Computed values

[HSE03] KAlC2O6 (R-3, No. 148), point defect N(O), doped with 4.17% nitrogen: calculated largest spacing between adjacent energy levels near the Fermi level = 3.538 eV, calculated HOMO-LUMO energy gap ΔE_HL = 3.538 eV, total magnetization of the cell = 1 μB, largest on-site spin moment = 0.461 μB
[r2SCAN0] ilmenite-type ZnSiO3 (R-3), Ti substituting for Si, 1 in 8: calculated largest spacing between adjacent energy levels near the Fermi level = 6.292 eV, calculated HOMO-LUMO energy gap ΔE_HL = 6.292 eV
[HSE06 hybrid DFT] Li2MgI4 (Cmmm, No. 65), point defect I(Mg)^0, supercell size: 42 atoms: calculated largest spacing between adjacent energy levels near the Fermi level = 2.532 eV, calculated HOMO-LUMO energy gap ΔE_HL = 1.279 eV, total magnetization of the cell = 3 μB, largest on-site spin moment = 1.084 μB
[HSE06 hybrid DFT] ScIn5N6 (P31m): calculated largest spacing between adjacent energy levels near the Fermi level = 1.623 eV, calculated HOMO-LUMO energy gap ΔE_HL = 1.623 eV